Calculated properties

## clean Mo(110), band of the Si-H stretch of SiH bonded to four Mo (one mode per cell) at the reacting site after the step SiH2Cl* → SiH2* + Cl* (earlier: SiH2Cl2 dissociates at its bond to Cl), 1.1 nm² cell
rev-vdW-DF2 results
remark: such values missed their lab check in r2SCAN+rVV10; the product may have lower forms
harmonic wavenumber: 2107 cm-1

## α-cristobalite SiO2(101) surface with 4.9 single silanol groups per nm², band of the antisymmetric deformation of CH3 bonded to Hf (2 modes per cell) at the reacting site after the step O-H* + Hf(MeCp)2Me(OMe) → O-Hf(MeCp)2Me* + MeOH, 1.6 nm² cell
r2SCAN+rVV10 results
remark: such values missed their lab check in r2SCAN+rVV10; the product may have lower forms
harmonic wavenumber (intensity-weighted mean): 1444 cm-1
harmonic wavenumber with D in place of H: 1048 cm-1

## monoclinic HfO2 (P21/c), Ba on Hf's site next to S on O's site, charge +4, at a 3-fold site of O, C1 symmetry, local vibrational mode: the 2nd highest of 3, mainly a stretch of O-S
RPBE at r2SCAN's lattice results
remark: its lab check passed, but had no case like this
harmonic wavenumber: 896 cm-1

## β-Si3N4(0001) with 6.0 NH2/nm² and 6.0 NH/nm², band of the skeletal bend at C bonded to O and Ru (mixed with the skeletal bend at Ru bonded to six C and N; the higher in wavenumber of 2 such; one mode per cell) at the reacting site after the step Ru(chd)(CO)3 → Ru(chd)(CO)2* + CO (chd = 1,3-cyclohexadiene), 1.5 nm² cell
r2SCAN+rVV10 results
remark: such values missed their lab check in r2SCAN+rVV10; the product may have lower forms; less sure, as it couples to atoms that were held
harmonic wavenumber: 612 cm-1
harmonic wavenumber with D in place of H: 604 cm-1